AlRu$_3$Sc$_2$ (Cmmm, no. 65) by PBEsol → B$_0$ 172 GPa
MnAgIn2Se3S (Cm) by MACE-MPA-0 (machine-learned potential) → B$_0$ 38 GPa
Bi$_3$LiO$_4$At$_2$ (Amm2, no. 38) by PET-MAD-S 1.6+D3(BJ) (machine-learned potential) → B$_0$ 49 GPa
InZr$_4$GeN$_2$ (P$\bar{6}$m2, no. 187) by PBEsol → B$_0$ 155 GPa
MoWCr$_2$N$_4$ (P$\bar{6}$m2, no. 187) by r2SCAN → B$_0$ 364 GPa
Al$_3$Cu$_2$Ni (P4/mmm, no. 123) by PET-OMat-S (machine-learned potential) → B$_0$ 132 GPa
Hf$_2$Mg$_3$ (R$\bar{3}$m, no. 166) by PET-MAD-S 1.6 (machine-learned potential) → B$_0$ 54 GPa
In4GaAs4Sb (I-4m2) by PBEsol → B$_0$ 54 GPa
Y10CdAg (I4/mmm) by r2SCAN → B$_0$ 42 GPa
Zn$_3$BeS$_4$ (P$\bar{4}$3m, no. 215) by PET-MAD-S 1.6 (machine-learned potential) → B$_0$ 79 GPa
Ru$_2$FeSc$_3$Si$_3$ (Amm2, no. 38) by PET-OMat-S (machine-learned potential) → B$_0$ 142 GPa
Bi$_2$Sr$_3$Ba$_3$SbCl$_3$ (Cm, no. 8) by PET-MAD-S 1.6 (machine-learned potential) → B$_0$ 22 GPa
AlCa$_3$O (Pm$\bar{3}$m, no. 221) by MACE-MPA-0 (machine-learned potential) → B$_0$ 49 GPa
PdAu4 (I4/m) by EAM (force field) → B$_0$ 172 GPa
Zn$_3$Mg$_4$O$_7$ (R3m, no. 160) by MACE-MPA-0 (machine-learned potential) → B$_0$ 161 GPa
MoVSi$_2$Ge$_2$ (Aem2, no. 39) by r2SCAN → B$_0$ 179 GPa